We ran r2SCAN+rVV10 on a 4-atom Mn cluster on bare GaN(10-10) (lowest flat-lying form) (remark: the flat form isn't level) and found that its shortest Mn-Mn bond length in the cluster is 2.60 Å, its d_min(N_surf) is 1.93 Å, its net atomic charge summed over the cluster, Bader method is 1.90 e, its Hirshfeld net spin population N↑ − N↓ of the cluster is 0.1 μB and its metal–support adhesion energy of the whole cluster, with the free cluster held in its adsorbed shape (positive if bound) is 8.32 eV.
We ran r2SCAN+rVV10 on a free-standing (100) film of 8 cation layers cut from tetragonal (P42/nmc) ZrO2 (indexed on a 3.6 × 3.6 × 5.2 Å cell, with 3 HF taken up on each face per 37 Å² cell) (remark: not checked against measurements; it may have no barrier to the lower form; sensitive to the arrangement of H; only metastable) and found that its mean bond length of F bound to 1 cation (at the face with the lower vacuum level) is 2.01 Å, its mean Bader charge of F bound to 1 cation (at the face with the lower vacuum level) is -0.75 e, its average bond length of 2-fold coordinated F at the surface with the lower vacuum level is 2.17 Å, its Bader charge averaged over F sites bound to 2 cations on the face of lower vacuum level is -0.80 e, its average bond length of 3-fold coordinated O at the surface with the lower vacuum level is 2.08 Å and its Bader charge averaged over O sites bound to 3 cations on the face of lower vacuum level is -1.30 e.
When an O atom (bonded to 2 In and 2 Zn; 3.80 Å from the defect) at an O vacancy (charge +2; the missing O was bonded to 1 In, 1 Ga and 1 Zn; nearest metals In at 2.6 Å, Zn at 2.7 Å, Zn at 2.8 Å, Ga at 2.9 Å and In at 3.1 Å) in melt-quenched amorphous InGaZnO4 (quench rate 270 K/ps) is calculated with LAK on r2SCAN geometries (remark: such values missed their lab check; a learned potential made the glass; includes a lasting rearrangement of the glass), the ¹⁷O quadrupolar coupling constant C_Q is 2.45 MHz.
We ran B2GP-PLYP-D3(BJ)//ωB97X-D3(BJ) on gaseous CoCp(CO)(N2) (name: carbonyl(cyclopentadienyl)(dinitrogen)cobalt) (remark: not checked against measurements; the double hybrid and the other functionals disagree; a ground state's spin is unsure; spin-contaminated) and found that its IE_ad is 7.64 eV.
When P-substituted 4H-SiC (P63mc, 2.08% of Si atoms replaced, dopant density 1.0×10²¹ cm⁻³) (periodic neutral impurity centers of 3m symmetry, pseudo-cubic site with a first shell of 4 C, pristine r2SCAN lattice vectors, non-SOC calculation) is calculated with DFT-r2SCAN (remark: not checked against measurements; another form is close in energy, and other methods may prefer it), the EF − EC (rigid-band approximation, undoped host at the same electron concentration) is 0.331 eV and the DOS at the Fermi level in the rigid-band approximation (undoped host, same electron density) is 6.6e+21 per eV per cm³.
When the band of the bend of OH bonded to three In (the lower in wavenumber of 2 such; 3 modes per cell) at the reacting site after the step O-H* + HfCl4 → O-HfCl3* + HCl on hydroxylated bixbyite-type In2O3(111) (3.4 bridging OH nm⁻²) (cell area 1.8 nm²) is calculated with r2SCAN+rVV10 (remark: such values missed their lab check in r2SCAN+rVV10; the product may have lower forms), the intensity-weighted band center in the harmonic approximation is 745 cm^-1 and the harmonic wavenumber with deuterium substituted for hydrogen is 555 cm^-1.
When a surface Ru atom (bonded to H, 6 Al and 4 Ru, and to 2 C and Pt of the adsorbate; 0.5 Å above the adsorbate-free surface's top heavy atom) beside intact adsorbed Pt(MeCp)Me3 on bare RuAl(110) surface (areal coverage of 1.00 per square nanometer) is calculated with PBEsol ΔSCF on r2SCAN+rVV10 geometries (remark: its lab check passed, but had no case like this; partly dissociated, with a bond stretched by over 18%; at best metastable, as a reacted form is lower), the Ru 3d5/2 CLS relative to the substrate component is 0.68 eV.
We ran ωB97M-V/SMD//B3LYP-D4 with no outer waters on the aqueous conversion of [Cu(C2H7NO)(H2O)4]²⁺ (octahedral, doublet, ligand bound by 1 alcohol OH and 1 amine N, protonated at coordinated alcohol O) to [Cu(C2H7NO)(H2O)4]²⁺ (square pyramidal, doublet, ligand bound by 1 amine N, protonated at alcohol O) (ligand, in any protonation state: ethanolamine) (remark: not checked against measurements) and found that its standard Gibbs free energy change at 25 °C is 29.4 kJ/mol.
When an In atom (bonded to 5 O; to 6 O without the defect; 2.51 Å from the defect) at an O vacancy holding one H (charge +1; as H on metal; the missing O was bonded to 1 In, 1 Ga and 2 Zn; nearest metals Zn at 1.8 Å, Zn at 2.1 Å, In at 2.5 Å, Ga at 2.9 Å and Zn at 3.4 Å) in amorphous In-Ga-Zn oxide (In:Ga:Zn = 4:2:3) is calculated with DFT-r2SCAN (remark: such values missed their lab check, which had only other elements; a learned potential made the glass; the sign means little, as η is near 1), the C_Q (e²qQ/h) of ¹¹⁵In is -167 MHz and the quadrupolar asymmetry parameter ηQ is 0.90.
When the reaction ZrCl(NH2)(g) + e⁻ → ZrCl(g) + NH2⁺(g) + 2e⁻ is calculated with CCSD(T)//ωB97X-D3(BJ) (remark: not checked against measurements; a ground state's spin is unsure), the 0 K thermochemical threshold energy is 15.71 eV.
We ran r2SCAN+rVV10 on La-substituted wurtzite Al0.67Sc0.33N (8.33% cation-site substitution) ((0001) layer biaxially strained by -1%, one quasi-random Al28Sc16La4N48 structure, one polar domain) (remark: not checked against measurements) and found that its C11 is 260 GPa, its C12 is 144 GPa, its C13 is 121 GPa, its C33 is 229 GPa and its C44 is 75 GPa.
When rhombohedral La2CCl in R-3m, #166 (r2SCAN lattice parameters and atomic positions) is calculated with LAK + Boltzmann transport with a constant mean free path (remark: not checked against measurements), the transverse orbital magnetoresistance Δρ/ρ at Bλ = 100 T nm (averaged over three axes) is 0.30 %, the transverse orbital magnetoresistance Δρ/ρ at Bλ = 1000 T nm (averaged over three axes) is 17 %, the longitudinal orbital MR ratio [ρ(B) − ρ(0)]/ρ(0) at Bℓ = 100 T nm, three-axis mean is 0.12 % and the longitudinal orbital MR ratio [ρ(B) − ρ(0)]/ρ(0) at Bℓ = 1000 T nm, three-axis mean is 5.8 %.
When adsorbed Cl atom on the bare (111) surface of nickel (surface concentration 1.20E14 cm-2) is calculated with r2SCAN+rVV10, the Bader charge on the adsorbate (net, positive for electron loss) is -0.52 e, the change in surface work function due to the adsorbate is 0.00 eV and the unsigned net spin moment of the adsorbate by Hirshfeld population analysis is 0.07 μB.
We ran PBEsol ΔSCF on HSE06 geometries on an O atom (bonded to 1 Ga at 1.87 Å, 2 Zn at 2.04 to 2.17 Å and 1 In at 2.17 Å; 3.5 Å from the defect's centre; 4.1 Å into the amorphous InGaZnO4 from the interface) at interstitial H (charge +1; 4.7 Å into the amorphous InGaZnO4 from the interface) in a stack of a-Al2O3/a-InGaZnO4 stack (remark: atoms' shifts narrowly missed their lab check; one small model of the interface; includes a wider rearrangement of the stack; not converged with the cell's size) and found that its defect-induced shift in the O 1s binding energy of the same atom is 0.37 eV and its initial-state contribution to the O 1s core-level shift relative to the same atom without the defect is 0.39 eV.
We ran r2SCAN+rVV10 on ZrO2:Sr (Pca2₁, 3.12% cation-site substitution, 1.56% of O sites vacant for charge balance) ((111) film, +2% biaxial strain, one Zr31SrO63 SQS) and found that its cell volume normalised by the number of cation sites is 34.91 Å^3, its mean polar displacement of the anions from their fluorite sites is 0.256 Å and its σ∥ (mean in-plane stress, tensile positive) is 5.8 GPa.
We ran PBE0-D3(BJ)//ωB97X-D3(BJ) on the gas-phase dissociative ionization e⁻ + Mg(thd)2 → Mg(thd) + thd⁺ (rearranged) + 2 e⁻ (thd: 2,2,6,6-tetramethyl-3,5-heptanedionato) (remark: not checked against measurements) and found that its 0 K thermochemical threshold energy is 11.47 eV.
When As on Si's site next to N on O's site in alpha-quartz SiO2 in P3221 (charge -1, spin 1/2, about C1 symmetry, nucleus: O with 1 Si at 1.61 Å and 1 As at 1.80 Å, 1.8 Å from the atom with the most spin) is calculated with DFT-HSE06 (remark: this charge is never the stable one), the isotropic ¹⁷O hyperfine constant A_iso is -55.8 MHz, the axial component of the ¹⁷O hyperfine tensor, (A∥ − A_iso)/2 is -4.34 MHz, the eQV_zz/h at the ¹⁷O nucleus is -7.20 MHz, the electric field gradient asymmetry parameter is 0.35, the N↑ − N↓ in the atom's Voronoi cell is 0.029 electrons and the Ns↑ − Ns↓ in the atom's PAW sphere is 0.006 electrons.
We ran r2SCAN+rVV10 on 3-hexyne adsorbed on Si(100)-(2×1), with one Cl on each dimer atom (molecular adsorbate, areal density 0.85 nm⁻²) (remark: at best metastable, as a reacted form is lower in r2SCAN+rVV10) and found that its surface preparation energy (distortion to the adsorption geometry) is 0.00 eV, its adsorbate deformation energy is 0.00 eV, its adsorbate-slab interaction energy, excluding deformation energies is -0.40 eV and its nonlocal vdW term of the adsorption energy is -0.27 eV.
We ran r2SCAN-D4//ωB97X-D3(BJ) on the gas-phase reaction of W(CO)5 with CH3OH giving the oxidative-addition product WH(CH3O)(CO)5 (remark: the same calculation in ωB97M-V missed its lab check on transition metals' reaction enthalpies) and found that its 298 K reaction enthalpy is 5.6 kJ/mol.
We ran harmonic transition-state theory on rev-vdW-DF2 on the reaction Al(N(CH3)2)3Cl* → Al(N(CH3)2)2Cl* + N(CH3)2* on Al-terminated γ-TiAl(110) (remark: this method missed its lab check on barriers) and found that its log10 of the forward rate constant in s⁻¹ at 200 °C is 7.3, its log10 of the forward rate constant in s⁻¹ at 300 °C is 8.3, its log10 of the forward rate constant in s⁻¹ at 400 °C is 9.0 and its common logarithm of the rate constant of the back reaction in s⁻¹ per site, at 300 °C and unit coverages is 2.5.
When hexagonal Ru in P6_3/mmc, #194 (pulled along [2-1-10] under a steady isostatic pressure of 4 GPa, otherwise free to deform, stress and strain zeroed after pressurization) is calculated with DFT-r2SCAN, the transverse strain ε⊥ orthogonal to [0001] and the load under an applied tensile strain of 13.8% is -3.9 % and the transverse strain ε⊥ orthogonal to [0001] and the load under an applied tensile strain of 15% is -4.4 %.
We ran r2SCAN+rVV10//rev-vdW-DF2 on the splitting of an adsorbed H2 molecule into 2 H adatoms on Cl-precovered Rh(111), Cl coverage 4.0 nm⁻² (surface cell area 1.01 nm²) (remark: the same calculation in rev-vdW-DF2 missed its lab check on clean surfaces' barriers; the slab's lower magnetic state isn't used) and found that its forward activation barrier from the adsorbed reactant is 0.04 eV, its reverse reaction barrier with respect to separately adsorbed products is 0.41 eV, its ETS relative to the gas-phase reactant is -0.47 eV and its transition-state destabilization relative to the clean surface, both energies referenced to the gas (positive = less stable) is 0.17 eV.
We ran PBEsol + Boltzmann transport with electron-phonon scattering on cubic W in Im-3m, #229 (remark: the same calculation in r2SCAN missed its lab check on Hall coefficients for a constant mean free path) and found that its weak-field ordinary Hall coefficient at 295 K is 1.52 ×10⁻¹⁰ m³/C and its phonon-limited μH(295 K) is 30 cm²/(V s).
When an isolated Mg⁰–Te⁰ atom pair (lowest state identified, atoms colliding head-on, vs. initial relative kinetic energy) is calculated with scalar-relativistic CCSD(T) (remark: not checked against measurements), the distance of closest approach at 1000 eV is 0.532 Å.